DFT results

Formula & Symmetry & Case & Theory & Remark & Result \\
\hline
w-aluminum nitride & - & V_Al-B_Al pair, in the lowest form on its migration path & HSE06 & a rival form or path lies close; not checked against measurements & lowest principal elastic dipole moment at charge -3 and E_F = E_v (positive sign: defect expands the lattice) -26.8 eV; intermediate principal value of the force dipole tensor (elastic dipole, positive for dilation of the crystal) in the -3 charge state, E_F at the valence band top 6.9 eV; highest principal component of the elastic dipole tensor, P_max (charge state -3, Fermi level at the valence band maximum, positive for expansion of the host) 13.2 eV \\
perovskite SrTiO3 with 4 Ca for Sr in 8 formula units & - & one quasi-random cell, (001) film at -1% biaxial strain, space group Pm, pseudocubic axes a ≤ b & LDA & the same calculation in PBEsol on the r2SCAN+rVV10 structure missed its lab check; for one orientation of the dopants & optical dielectric constant ε_opt (E ∥ a) 6.26; high-frequency relative permittivity ε_∞ in the b direction 6.31; cc component of the high-frequency dielectric tensor ε_∞ 5.95 \\
single Na atom on freestanding 1H-MoS2 monolayer with one S vacancy in the top S layer & - & at the transition state for passing through & r2SCAN+rVV10 & - & atom height above the monolayer mid-plane -0.62 Å; Q_B(Na) 0.76 e; Na magnetic moment (Hirshfeld) 0.01 μB; net magnetic moment (spin) 1 μB; closest Na–S distance 2.35 Å; closest Na–Mo distance 2.42 Å \\
dissociation of SiH3OC(CH3)(CHC(CH3)(O))* into SiH2OC(CH3)(CHC(CH3)(O))* and H* on Ru/Si-terminated RuSi(110) (CsCl structure) & - & - & RPBE//rev-vdW-DF2 & a lower, chelated state may have been missed; it probably has a faster way to split & energy barrier for the surface reaction from the adsorbed initial state 0.29 eV \\
interstitial N2 molecule in In2O3 (amorphous) & - & at a site beside a void where it rests at charge 0 as an N2 molecule, with N bonded to no metal, and N bonded to no metal, Fermi level at the conduction band minimum, against N2 gas & DD-PBE0 & a learned potential made the glass; not checked against measurements; without dispersion; one site in one model & formation energy of the defect in the 0 charge state 1.40 eV \\
single Mg adatom on a free-standing pristine GaSe monolayer & - & - & rev-vdW-DF2 on r2SCAN+rVV10 geometries & not checked against measurements & penetration barrier through the sheet from the most stable site 1.79 eV \\
Mo(110)-(2×1) with 0.5 ML of O in threefold hollow sites & - & C atom (bonded to 2 H and 2 C; C-C 1.52 Å; one of 3 alike) of intact adsorbed HexSH, coverage 0.89 per nm² & r2SCAN+rVV10 & at best metastable, as a reacted form is lower & d(C–H) 1.10 Å; vertical offset Δz from the highest non-H atom of the pre-adsorption surface 2.6 Å \\
hydroxylated monoclinic ZrO2(-111), with 4.5 bridging OH per nm² & - & reaction O-H* + Ru(tmm)(CO)3 → O-Ru(CO)3(tmm·H)* (Ru(tmm)(CO)3 = tricarbonyl(trimethylenemethane)ruthenium) at a full inhibitor layer of butanal (bound by butanal + H* → C4H9O*; 3.0 per nm²), less one molecule per cell,, 1.33 nm² cell & rev-vdW-DF2//r2SCAN+rVV10 & not checked against measurements; from a constrained structure, not a true saddle; the true top may be higher & energy of the transition state with respect to the separated reactants 0.34 eV; transition-state energy relative to the adsorbed state 1.13 eV; ΔE‡ shift of the TS level by the inhibitor (inhibited − uninhibited, best site on each) -0.05 eV \\
monoclinic IGZO & P2/m & Zn_Ga defect, with its cations ordered, in its lowest form at each charge & HSEsol & the supercell may bias an open shell's anisotropy; not checked against measurements & lowest principal elastic dipole moment at charge +1 and E_F = E_v (positive sign: defect expands the lattice) 0.7 eV; intermediate principal value of the force dipole tensor (elastic dipole, positive for dilation of the crystal) in the +1 charge state, E_F at the valence band top 3.0 eV; highest principal component of the elastic dipole tensor, P_max (charge state +1, Fermi level at the valence band maximum, positive for expansion of the host) 3.7 eV \\
amorphous oxide with a metal composition of In:Ga:Zn = 2:1:3 & - & In atom (bonded to 5 O; to 6 O without the defect; 3.77 Å from the defect) at an O vacancy holding one H (charge -1; as H on metal; the missing O was bonded to 1 In and 2 Zn; nearest metals Zn at 1.9 Å, Zn at 2.2 Å, In at 2.4 Å, In at 2.8 Å and Zn at 3.1 Å) & r²SCAN & such values missed their lab check, which had only other elements; a learned potential made the glass; it may ionize in a larger cell; metals trap two of the electrons, and in HSE06 such forms are almost never as stable as charge +1 & ¹¹⁵In NMR quadrupolar coupling parameter C_Q -212 MHz; quadrupolar asymmetry parameter η_Q 0.81 \\
Mn_4/ML-WS2 (ML = monolayer) & - & unreacted with the surface & PBEsol & the same calculation in r2SCAN+rVV10 missed its lab check & energy of the heaped or upright form less the flat-lying form -0.03 eV \\
dissociative electron capture by gaseous TaF5(AsH3) to form atomic fluorine and TaF4(AsH3)⁻ (a loose cluster of fragments) & - & - & r2SCAN-D4//ωB97X-D3(BJ) & not checked against measurements & reaction threshold energy from thermochemistry at 0 K 4.70 eV \\
bare C54 TiSi2(001) surface & - & reaction HfCl4 → HfCl3* + Cl* at a full inhibitor layer of bis(dimethylamino)dimethylsilane (bound by SiMe2(NMe2)2 → SiC4H12N* + C2H6N*; 1.3 per nm²), 1.57 nm² cell, gas at 10 Pa & transition-state theory on optB88-vdW//r2SCAN+rVV10 & not checked against measurements; from a constrained structure, not a true saddle; other bonds change too; the rate leaves out the wait in a deeper state, so may be far too fast; the slab has a lower form; the top may be a constrained point on the way into the layer; with estimated vibrations & log10 of the net turnover frequency in s⁻¹ at 150 °C, neglecting competing reactions 2.1; log10 of the net turnover frequency in s⁻¹ at 250 °C, neglecting competing reactions 1.6; log10 of the net turnover frequency in s⁻¹ at 350 °C, neglecting competing reactions 1.3 \\
the gas-phase protolysis SiH4 + HCl → SiH3Cl + H2 & - & - & r2SCAN-D4//ωB97X-D3(BJ) & - & 298 K reaction enthalpy -79.0 kJ mol⁻¹ \\
NH2/H-terminated Si(100)-(2×1), one of each per dimer, with all NH2 groups on the same side of the dimer row & - & reaction N-H* + SiMe3(NMe2) → N-SiMe3* + HNMe2 (first ligand exchange), 1.18 nm² cell & rev-vdW-DF2//r2SCAN+rVV10 & r2SCAN+rVV10 missed its lab check on barriers & forward reaction barrier from the adsorbed state 1.19 eV; E_TS − E(separated reactants) 0.70 eV; reverse activation energy from the adsorbed products 1.40 eV; energetic span of the reaction path, desorption included (largest rise from any state to a later one) 1.19 eV \\
thermal ALD of Ru on Ru(0001) from Ru(CH2CHCHCH2)(PhEt), then HI, then H2 & - & doses: 10 Pa for 2 s then 100 Pa for 10 s then 100 Pa for 10 s, with 5 s purges, PhEt: ethylbenzene & a mean-field microkinetic model on optB88-vdW//rev-vdW-DF2 (worse than guessing on published processes) & this model missed its lab check; the precursor already loosens a ligand as it lands; the model has no sink for the precursor's carbon, so any that stays limits growth; no growth of Ru, with solid C favoured; that may be false, as this functional puts deposition too far uphill; not yet steady & net per-cycle Ru growth at 100 °C 0.0095 atoms/nm² \\
gas-phase reaction As(NMe2)3 + NH3 → As(NH2)(NMe2)2 + HNMe2 & - & - & transition-state theory on r2SCAN-D4//PBE0-D3(BJ) & not checked against measurements; the barrier from the reactants' complex may be much higher & log10(k_obs/s⁻¹) under pseudo-first-order conditions, 100 Pa co-reactant, 200 °C -11.0; log10(k_obs/s⁻¹) under pseudo-first-order conditions, 100 Pa co-reactant, 300 °C -8.7; log10(k_obs/s⁻¹) under pseudo-first-order conditions, 100 Pa co-reactant, 400 °C -7.0 \\
amorphous oxide with a metal composition of In:Ga:Zn = 3:1:2 & - & O atom (bonded to 2 In, 1 Ga and 1 Zn at 1.88 to 2.31 Å), defect-free, quenched sample 3 & HSE06 on r2SCAN geometries & such values missed their lab check; a learned potential made the glass & C_Q(¹⁷O) 3.24 MHz \\
dissociation of adsorbed SiCl2I into adsorbed SiClI and an adsorbed Cl atom on Si-terminated PtSi(011) (axes b < a < c) & - & - & optB88-vdW//rev-vdW-DF2 & the same calculation in rev-vdW-DF2 missed its lab check & energy barrier for the surface reaction from the adsorbed initial state 0.37 eV \\
gaseous SeCl3 & - & name: selenium trichloride & ωB97M-V without VV10//ωB97X-D3(BJ) & not checked against measurements & electronic contribution to the mean static polarizability 12.6 Å3 \\
clean W(110) surface & - & bis(cyclopentadienyl)dimethylhafnium adsorbed on a full inhibitor layer of bis(dimethylamino)dimethylsilane (bound by SiMe2(NMe2)2 → SiC4H12N* + C2H6N*; 1.3 per nm²), less one molecule per cell,, 1.48 nm² cell, gas at 10 Pa & transition-state theory on optB88-vdW//r2SCAN+rVV10 & not checked against measurements; with estimated vibrations & log10 θ_mol,eq (fractional, non-reactive) at 250 °C -0.4 \\
hexagonal gallium nitride & P6_3mc & shear displacement of 1/3[2-1-10] across the (0001) slip plane, in the shuffle set & r²SCAN & - & length of the slip vector, b 3.184 Å \\
interstitial O2 in an amorphous In–Ga–Zn oxide with atomic ratio In:Ga:Zn = 1:1:2 & - & at a site beside a void where it rests at charge 0 as a triplet O2 molecule, with O bonded to no metal, and O bonded to no metal, Fermi level at the conduction band minimum, against O2 gas & DD-PBE0 & a learned potential made the glass; not checked against measurements, and a related check on crystals missed; without dispersion; one site in one model & formation energy of the defect in the 0 charge state 0.72 eV \\
one Ir atom on free-standing graphene with a divacancy whose 4 rim atoms each carry one H & - & - & RPBE on r2SCAN+rVV10 geometries & the same calculation in r2SCAN+rVV10 missed its lab check & E_TS − E_free atom for penetration through the sheet -1.45 eV; energy of the penetration transition state referenced to the adatom on the pristine sheet -0.80 eV \\